First-principles data

We ran SevenNet-0 (machine-learned potential) on the N_O defect (site 3 of 6) in copper zinc oxide CuZnO2 (space group P3m1) (1 out of 18) and found that its substitution energy E_sub is 3.61 eV.
We ran PBE+D3(BJ) on the Cd_Ga defect in ordered In0.75Ga0.25Se0.5S0.5 (space group P3m1) (1-in-4 doping, with -3% equibiaxial strain parallel to (0001)) and found that its substitution energy E_sub is 1.19 eV.
When substitutional vanadium on the molybdenum site in double perovskite barium iron molybdate (1 out of 4) is calculated with GGA-PBE, the substitution energy E_sub is -0.73 eV.
We ran PET-OMAD-S (machine-learned potential) on the B_Si defect (site 1 of 4) in Sn2Si4C5Ge (space group Cm) (1 out of 12) and found that its substitution energy E_sub is 0.94 eV.
We ran PET-OMat-S (machine-learned potential) on the Sb_Sn defect in cobalt indium tin sulfide Co3InSnS2 (space group R-3m) (1 out of 4) and found that its substitution energy E_sub is 0.43 eV.
When the Ti_Mn defect in orthorhombic MnAl6 (1 out of 4) is calculated with MACE-MPA-0 (machine-learned potential), the substitution energy E_sub is 0.91 eV.
When the N_C defect in Li2Fe2CS (space group P4mm) (1 out of 4) is calculated with RPBE (remark: doubtful: it includes the strain energy of another functional's geometry), the substitution energy E_sub is -0.24 eV.
We ran PET-OMAD-S (machine-learned potential) on Ga substituting for Ge (site 2 of 5) in WGeSi (space group Cm) (1 in 15) and found that its substitution energy E_sub is -0.14 eV.
When the Pb_Al defect in ordered Ga1.5Al0.5O3 (space group R3) (1 out of 4) is calculated with PW91 (remark: doubtful: it includes the strain energy of another functional's geometry), the substitution energy E_sub is 7.61 eV.
When Sb substituting for Te in wurtzite MgTe (space group P63mc) (1 in 18) is calculated with GGA-PBE (remark: doubtful: it includes the strain energy of another functional's geometry), the substitution energy E_sub is 2.42 eV.
When the S_P defect in ordered SnAs0.75P0.25 (space group Pm-3m) (1 out of 4) is calculated with GGA-PBEsol (remark: doubtful: it includes the strain energy of another functional's geometry), the substitution energy E_sub is -0.91 eV.
When the P_Te defect (site 3 of 3) in ordered GaTe0.75Se0.25 (space group P-3m1) (1 out of 18) is calculated with PBE+D3(BJ), the substitution energy E_sub is 0.60 eV.
When the Cd_Al defect (site 2 of 3) in intermetallic MoAl2 (space group Cmmm) (1 out of 36) is calculated with PET-OMat-S (machine-learned potential), the substitution energy E_sub is 1.55 eV.
When the N_S defect in ordered Cd0.5Zn0.5S0.5Se0.5 (space group Pmm2) (1 out of 8) is calculated with PET-OMat-S+D3(BJ) (machine-learned potential), the substitution energy E_sub is 2.77 eV.
We ran SevenNet-0+D3(BJ) (machine-learned potential) on the Cl_O defect in delafossite copper indium oxide (1 out of 14) and found that its substitution energy E_sub is 1.61 eV.
We ran revTPSS on the As_Sb defect in AlSb (aluminum antimonide) (space group F-43m) (1 out of 16) (remark: doubtful: it includes the strain energy of another functional's geometry) and found that its substitution energy E_sub is -0.56 eV.
We ran PBE+D3(BJ) on the Bi_Se defect in ordered Ta0.5Nb0.5SeTe (space group P-6m2) (1 out of 8) and found that its substitution energy E_sub is 2.03 eV.
We ran r²SCAN+SOC on the Si_As defect in InAlAsBi (space group R3m) (1 out of 7) (remark: doubtful: it includes the strain energy of another functional's geometry) and found that its substitution energy E_sub is 1.36 eV.
When the Zn_Al defect in intermetallic CoCuAl2 (space group P4/mmm) (1 out of 16) is calculated with r2SCAN meta-GGA (remark: doubtful: it includes the strain energy of another functional's geometry), the substitution energy E_sub is 0.12 eV.
We ran DFT-LDA on the Cu_Hg defect (site 1 of 3) in Cd3Hg3STe5 (space group Cm) (1 out of 9) (remark: doubtful: it includes the strain energy of another functional's geometry) and found that its substitution energy E_sub is 0.47 eV.
When the Al_Ga defect in ordered In0.5Ga0.5As (space group P3m1) (1-in-9 doping, with -1.5% equibiaxial strain parallel to (0001)) is calculated with WC (remark: doubtful: it includes the strain energy of another functional's geometry), the substitution energy E_sub is -0.29 eV.
We ran GGA-PBEsol on the Ga_Pb defect in PbSi3C4 (space group P3m1) (1 out of 4) (remark: doubtful: it includes the strain energy of another functional's geometry) and found that its substitution energy E_sub is -3.34 eV.
When F substituting for O (next to 1 Pd) in Sr2PdO3 (space group Immm) (1 in 15) is calculated with GGA-PBEsol, the substitution energy E_sub is -1.10 eV.
We ran GGA-PBE on Br substituting for Se (site 4 of 5) in Cd6SSe5 (space group Cm) (1 in 15) and found that its substitution energy E_sub is 0.41 eV.